Calculated properties

gaseous Ga(iPr), name: isopropylgallium
functional: ωB97X-D3(BJ)
centre-to-ligand Ga–C distance: 2.039 Å

hydroxylated (1̄11)-oriented monoclinic HfO₂ surface with 2.3 × 10¹⁴ terminal and 2.3 × 10¹⁴ bridging OH per cm², band of the torsion of OH bonded to Hf (mixed with the bend of OH bonded to Hf; 2 modes per cell) at the reacting site after the step Mo(CO)6 → Mo(CO)5* + CO, A_cell = 1.3 nm²
functional: r2SCAN+rVV10
remark: the product may have lower forms; less sure, as it couples to atoms that were held
band composition (share of the assigned motion): 62 %

gaseous RuH2⁻, quartet, anion of: ruthenium dihydride
functional: ωB97X-D3(BJ)
centre-to-ligand Ru–H distance: 1.786 Å
H–Ru–H interatomic angle: 177 degrees

Ru(0001) slab with an ordered (2×2) overlayer of O adatoms in threefold hcp positions (¼ monolayer), Si atom (in C3H9Si; bonded to 3 C, and to O of the surface) of reacted SiMe3Cl (split into C3H9Si (on O) and Cl (on Ru)), coverage = 0.99/nm2
functional: PBEsol ΔSCF on r2SCAN+rVV10 geometries
remark: its lab check passed, but had no case like this; other products may be lower
Fermi-referenced Si 2p3/2 XPS binding energy calibrated to a single measured peak: 100.38 eV

H/Si(001)-(2×1), reaction H* + H* → H2(g) (recombinative desorption) at the two atoms of one dimer (Si-H and C-H), lateral cell area of 2.36 nm²
functional: r2SCAN+rVV10
d(H–H) at the TS (bond formed): 0.91 Å
transition-state interatomic distance of the Si–H bond broken in the reaction: 1.75 Å
transition-state interatomic distance of the C–H bond broken in the reaction: 1.83 Å
νi(TS), lower bound: 1033 1/cm

a-Al₂O₃ (7.2 OH/nm²), (1-ethyl-1,4-cyclohexadiene)(ethylbenzene)ruthenium adsorbed, slab cell with a surface area of 1.11 nm²
functional: transition-state theory on HSE06-D3(BJ)//r2SCAN+rVV10
remark: not checked against measurements; one patch of a glass that a learned potential made; the slab has a lower form
kB T² d ln k_des/dT for molecular desorption at 250 °C: 1.24 eV
log10 of the rate constant for non-dissociative desorption in s⁻¹ at 150 °C: 3.8
log10 of the rate constant for non-dissociative desorption in s⁻¹ at 250 °C: 6.6
log10 of the rate constant for non-dissociative desorption in s⁻¹ at 350 °C: 8.5
log10 of the rate constant for non-dissociative desorption in s⁻¹ at 450 °C: 9.9

α-quartz GeO₂, H interstitial (Hᵢ), charge 0, spin 1/2, about C1 symmetry, nucleus: Ge with 4 O at 1.73 to 1.75 Å, 3.21 Å from the atom with the most spin
functional: PBEsol on HSE06 geometries
remark: this charge is never the stable one
nuclear quadrupole coupling constant CQ of ⁷³Ge: 11.2 MHz
integrated spin magnetization in the atom's Voronoi volume: 0.019 electrons

gas-phase reaction TaCl4(NiPr2) → TaCl4(NHiPr) + propene
functional: ωB97M(2)//PBE0-D3(BJ)
remark: not checked against measurements
Δ‡H at 298 K (one step): 192.0 kJ mol⁻¹

H-covered Si(001)-2×1, reaction SnH4(g) + H* → SnH3* + H2(g) (exchange with a surface group; the molecule's Sn atom gives one of its own H atoms to the leaving group, and takes the surface's) at a surface Si atom, 2.36 nm² cell
functional: transition-state theory on HSE06-D3(BJ)//r2SCAN+rVV10
remark: not checked against measurements
log k (base 10, s⁻¹) referenced to the adsorbed state, T = 800 °C: 4.5
log k (base 10, s⁻¹) referenced to the adsorbed state, T = 1000 °C: 6.0

Kr + In system (two neutral atoms in free space), state: lowest found, energy reference: free atoms
functional: scalar-relativistic LDA
remark: not checked against measurements
potential energy of interaction with the atoms 2.2 Å apart: 2.186 eV
potential energy of interaction with the atoms 2.4 Å apart: 0.949 eV
potential energy of interaction with the atoms 2.6 Å apart: 0.340 eV
potential energy of interaction with the atoms 2.8 Å apart: 0.052 eV
potential energy of interaction with the atoms 3 Å apart: -0.071 eV
potential energy of interaction with the atoms 3.25 Å apart: -0.116 eV

Sc₃As₂ in Pnma, after r2SCAN structural relaxation, unit cell with b < a < c
functional: DFT-PBEsol
specific Sharvin conductance, (001) plane: 0.148 ×10¹⁵ S/m²
specific Sharvin conductance, (100) plane: 0.147 ×10¹⁵ S/m²
specific Sharvin conductance, (010) plane: 0.336 ×10¹⁵ S/m²
specific Sharvin conductance, (110) plane: 0.304 ×10¹⁵ S/m²
specific Sharvin conductance, (101) plane: 0.154 ×10¹⁵ S/m²
specific Sharvin conductance, (011) plane: 0.327 ×10¹⁵ S/m²

(111) surface of iridium with 25% of its fcc hollows occupied by oxygen in a 2×2 superstructure, surface O atom (bonded to 2 Ir, and to B of the adsorbate; 0.3 Å above the adsorbate-free surface's top heavy atom) beside intact adsorbed BF3, coverage = 0.98/nm2
functional: r2SCAN on r2SCAN+rVV10 geometries
remark: a bond of the surface opens
Q_Bader of O (ground state): -1.11 e
final-state partial charge on O from Bader analysis, including the charge of the core hole: -0.79 e

amorphous SiO2 with 4.1 OH per nm², reaction O-H* + Mo(cht)(CO)3 → O-Mo(CO)3(cht·H)* (Mo(cht)(CO)3 = tricarbonyl(cycloheptatriene)molybdenum), 1.45 nm² cell, gas at 10 Pa
functional: transition-state theory on ωB97M-V//r2SCAN+rVV10
remark: r2SCAN+rVV10 missed its lab check on sticking probabilities; a lower path may exist; one patch of a glass that a learned potential made; the slab has a lower form
Arrhenius Ea of the reaction from the adsorbed state at 250 °C: 1.07 eV
log10 of the rate constant from the adsorbed state in s⁻¹ at 250 °C: 3.5
base-10 logarithm of the reverse rate coefficient in s⁻¹ at 250 °C: 1.3
log10 of forward reaction events per site per second at 250 °C, disregarding the reverse reaction: -1.5

amorphous phase of In-Ga-Zn-O with 1:1:2 cation stoichiometry, O atom (bonded to 1 In, 1 Ga and 2 Zn; 2.72 Å from the defect) at an O vacancy holding one H (charge +1; as H on metal; the missing O was bonded to 1 In and 3 Zn; nearest metals Zn at 1.8 Å, In at 2.1 Å, Zn at 2.3 Å, Zn at 2.5 Å and Zn at 3.6 Å)
functional: LAK on r2SCAN geometries
remark: such values missed their lab check; a learned potential made the glass
oxygen-17 quadrupolar coupling C_Q: 3.11 MHz

Si(110), with one H on each top Si atom versus amorphous SiO2 with 4.1 OH per nm², initial uptake of (tert-butyl)phosphine with no inhibitor, precursor pressure at the surface 10 Pa
functional: transition-state theory on rev-vdW-DF2//r2SCAN+rVV10 (no better than guessing on published processes)
remark: this method missed its lab check on sticking probabilities; first steps on ideal surfaces, not a film's selectivity; one patch of a glass that a learned potential made; the limits are for a further step that takes 1 s or no time; the slab has a lower form; this approach missed its lab check on selectivity; uptake on SiO2 may be too low
lower limit of log10 of the uptake rate on H-terminated Si(110) over that on SiO2 (400 °C): 2.3
lower limit of log10 of the uptake rate on H-terminated Si(110) over that on SiO2 (500 °C): 2.2
lower limit of log10 of the uptake rate on H-terminated Si(110) over that on SiO2 (600 °C): 2.1
upper limit of log10 of the uptake rate on H-terminated Si(110) over that on SiO2 (400 °C): 5.9
upper limit of log10 of the uptake rate on H-terminated Si(110) over that on SiO2 (500 °C): 5.3
upper limit of log10 of the uptake rate on H-terminated Si(110) over that on SiO2 (600 °C): 4.8

gas-phase reaction PH2(SH) → PH + H2S
functional: ωB97M(2)//PBE0-D3(BJ)
remark: not checked against measurements; the products need a change of spin
Δ‡H at 298 K (one step): 246.3 kJ mol⁻¹

wurtzite BeO in P63mc, interstitial B
functional: r2SCAN with HSE06 band edges
remark: a lower state may be missing; the guest may have taken a host atom's site; an unsure finite-size correction; such peaks were too low in GaN
emission maximum assuming radiative hole capture by a center of charge +2: 1.80 eV

alpha-MoSi₂, Be atom occupying a Mo lattice site (Be(Mo))
functional: DFT-r2SCAN
remark: not checked against measurements
relaxation volume: -0.9 Å^3
biaxial strain coefficient of the formation energy, (001) plane, tensile strain positive: -28 meV/%
slope of defect formation energy vs. axial tensile strain, uniaxial stress in the [100] direction: -11 meV/%

the reaction CH3C(C)CH2* → CH3C(C)CH* + H* on Al/Ni-terminated NiAl(110)
functional: optB88-vdW//rev-vdW-DF2
remark: the same calculation in rev-vdW-DF2 missed its lab check
forward barrier Ea,fwd, referenced to the adsorbed reactant: 1.07 eV

isolated Na atom on a suspended pristine 1H-WS₂ monolayer, at its final position after adsorption
functional: r2SCAN+rVV10
net Bader charge of Na: 0.91 e
shortest Na–S interatomic distance: 2.76 Å

a-InGaO (In:Ga = 2:1), O atom (bonded to 2 In and 2 Ga; 3.80 Å from the defect) at interstitial H (charge -1; as a hydroxyl; nearest metals Ga at 2.3 Å, In at 2.6 Å, Ga at 2.7 Å, In at 3.0 Å and Ga at 3.5 Å)
functional: LAK on r2SCAN geometries
remark: such values missed their lab check; a learned potential made the glass; it may ionize in a larger cell; metals trap two of the electrons, and in HSE06 such forms are almost never as stable as charge +1; includes a lasting rearrangement of the glass
oxygen-17 quadrupolar coupling C_Q: -1.89 MHz

reaction 2 NiCp2(g) + Si2H6(g) → Ni2Si(s) + cyclo[CH(SiH3)CHCHCHCH](g) + 3 CpH(g)
functional: r2SCAN+rVV10//rev-vdW-DF2
remark: this method missed its lab check, putting depositions too far uphill
electronic contribution to the reaction energy: -2.99 eV
ΔG at 200 °C with each gas at 1 bar: -3.47 eV
ΔG at 300 °C with each gas at 1 bar: -3.60 eV
ΔG at 400 °C with each gas at 1 bar: -3.72 eV

amorphous phase of In-Ga-Zn-O with 10:1:1 cation stoichiometry, O atom (bonded to 3 In; 2.93 Å from the defect) at an O vacancy holding one H (charge +1; as H on metal; the missing O was bonded to 3 In and 1 Zn; nearest metals In at 2.1 Å, In at 2.2 Å, Zn at 2.4 Å, In at 2.8 Å and In at 3.4 Å)
functional: DFT-r2SCAN
remark: not checked against measurements; a learned potential made the glass; without the cell's charged background, about 0.2 eV higher per unit of positive charge; with the core hole its sign may differ
initial-state oxygen 1s core-electron binding energy minus its mean value in the film without defects: -0.06 eV
change in the atom's initial-state O 1s binding energy on introducing the defect: -0.06 eV

GaS monolayer on a polar single-layer α-In₂Se₃ substrate, 2×2/√3×√3 stacking, 30° rotation, mismatch taken up by the polar layer, its dipole and fourfold-coordinated side facing GaS
functional: r2SCAN+rVV10
remark: not checked against measurements
interlayer binding energy Eb: 11.64 meV/Å²
interlayer distance between facing atomic planes: 3.470 Å
change in electrostatic potential from the vacuum below to the vacuum above: 1.347 V
Δne (polar layer → GaS): -0.83 ×10¹² cm⁻²